{"compound": "ε-Ag3Sn", "space_group": "Pmmn", "system": "(100)-oriented surface, film 4.9 angstroms in thickness", "method": "PBE", "work function φ [eV]": 4.3}
{"compound": "Al2GeSiO7", "space_group": "Cm", "system": "(010)-oriented surface, film 7.8 angstroms in thickness", "method": "SCAN", "IP [eV]": 7.7}
{"compound": "Bi2Sb2SeTe5", "space_group": "Cm", "system": "neutral selenium antisite on the bismuth site (Se_Bi) (site 2 of 2), 30-atom supercell, elemental reference states", "method": "PET-OMat-S+D3(BJ) (machine-learned potential)", "ΔEf [eV]": 1.3}
{"compound": "zinc-blende CdS", "space_group": "F-43m", "system": "neutral S vacancy, 32-atom cell", "method": "PBEsol", "average displacement of first-nearest-neighbor atoms away from the defect site [Å]": -0.420, "maximum atomic displacement in the host lattice [Å]": 0.420}
{"compound": "arsenopyrite (FeAsS)", "system": "neutral iron antisite on the sulfur site (Fe_S), 36-site supercell", "method": "PBEsol", "maximum local spin moment [μB]": 1.965}
{"compound": "Fe2Co21B6", "space_group": "Fm-3m", "system": "neutral interstitial boron (B_i), 29-atom supercell, elemental reference states", "method": "r2SCAN", "remark": "doubtful: it includes the strain energy of another functional's geometry", "ΔEf [eV]": 0.1}
{"compound": "NaMgAs", "space_group": "P4/nmm", "system": "neutral Mg vacancy, 48-atom cell, from the pure elements", "method": "AM05", "remark": "doubtful: it includes the strain energy of another functional's geometry", "ΔEf [eV]": 3.0}
{"compound": "ZrSi2", "space_group": "Cmcm", "system": "neutral zirconium vacancy defect (v_Zr), in the silicon-rich limit, using a cell of 30 atoms", "method": "r2SCAN", "ΔEf [eV]": 2.0}
{"compound": "MgMoO4", "space_group": "Cmcm", "method": "PBEsol", "hole conductivity effective mass (directional harmonic mean) [mₑ]": 1.354}
{"compound": "Fe7Co5Ni2", "space_group": "Cmmm", "method": "optB88-vdW", "remark": "doubtful: it includes the strain energy of another functional's geometry", "formation energy [eV/atom]": 0.0}
{"compound": "beta-Sn", "space_group": "I41/amd", "system": "(101) surface, 14.2 Å film", "method": "PBE", "avg. NN distance rNN [Å]": 2.992, "separation of the film's two opposite outermost atomic planes [Å]": 10.90, "min. internuclear distance [Å]": 2.986}
{"compound": "Heusler Co2MnGa", "system": "(110)-oriented surface, film 4.0 angstroms in thickness", "method": "PBE", "avg. NN distance rNN [Å]": 2.470, "separation of the film's two opposite outermost atomic planes [Å]": 2.664, "min. internuclear distance [Å]": 2.464}